Simulation summary

At the RPBE//r2SCAN+rVV10 level, the reaction Ni* + PEt3(g) → Ni(PEt3)* at the added Ni atom (originally bonded to 4 Cl) on NiCl2(10-14) carrying one additional NiCl2 formula unit (1.44 nm^2 surface supercell) (remark: not checked against measurements; another spin state is close in energy; its electronic state is in doubt) shows a reaction energy of the ligand uptake step of -1.20 eV.

At the RPBE//r2SCAN+rVV10 level, the reaction Hf(hfac)3* + Hhfac(g) → Hf(hfac)4* + H* (on O) at a top Hf atom (originally bonded to 6 O) on pristine monoclinic HfO2(-111) (1.31 nm^2 surface supercell) (remark: not checked against measurements; a state may be metastable; crowded by its periodic images) shows a reaction energy of the ligand uptake step of 1.34 eV.

According to ωB97M-V//r2SCAN+rVV10, the reaction Ti(acac)2* + F* + Hacac(g) → Ti(acac)3* + HF(g) at a top Ti atom (originally bonded to 4 O and 2 F) on fluorinated anatase TiO2(101), with 10.3 F per nm² (1.16 nm² cell) (remark: not checked against measurements; a state may be metastable; crowded by its periodic images) has a reaction energy of the ligand uptake step of 0.64 eV.

At the r2SCAN+rVV10 level, the reaction Sn(hfac)3* + F* + Hhfac(g) → Sn(hfac)4* + HF(g) at a top Sn atom (originally bonded to 6 F) on SnF4 surface with (001) orientation (1.65 nm^2 surface supercell) (remark: not checked against measurements; a state may be metastable; crowded by its periodic images) shows a reaction energy of the ligand uptake step of 1.03 eV.

At the rev-vdW-DF2//r2SCAN+rVV10 level, the reaction MgCl2(PMe3)* + PMe3(g) → MgCl2(PMe3)2* at a top Mg atom (originally bonded to 5 O) on clean MgO(100) surface (1.41 nm^2 surface supercell) (remark: not checked against measurements; a state may be metastable) shows a reaction energy of the ligand uptake step of -0.47 eV.

According to RPBE//r2SCAN+rVV10, the reaction Zr(HCOO)2* + F* + HCOOH(g) → Zr(HCOO)3* + HF(g) at a top Zr atom (originally bonded to 6 F) on β-phase ZrF4(100) (1.54 nm^2 surface supercell) (remark: not checked against measurements) has a reaction energy of the ligand uptake step of 0.31 eV.

According to rev-vdW-DF2//r2SCAN+rVV10, the reaction La* + PMe3(g) → La(PMe3)* at a top La atom (originally bonded to 9 F) on LaF3 surface with (0001) orientation (1.33 nm^2 surface supercell) (remark: not checked against measurements) has a reaction energy of the ligand uptake step of -0.81 eV.

According to rev-vdW-DF2//r2SCAN+rVV10, the reaction AlCl3* + PMe3(g) → AlCl3(PMe3)* at a top Al atom (originally bonded to 3 O) on bare (0001) surface of α-Al2O3 (1.37 nm^2 surface supercell) (remark: not checked against measurements; a state may be metastable) has a reaction energy of the ligand uptake step of 1.09 eV.